Simulation summary

When an isolated sheet of BiSb3O4Br4 is calculated with LDA (remark: doubtful: it includes the strain energy of another functional's geometry), the mixing enthalpy ΔH_mix with respect to BiOBr and SbOBr in the same 2D structure is -4.629 meV/atom.

When an isolated sheet of Bi3SbO4Br4 is calculated with r2SCAN (remark: doubtful: the cell and its end members may not have kept one structure), the mixing enthalpy ΔH_mix with respect to BiOBr and SbOBr in the same 2D structure is -7.772 meV/atom.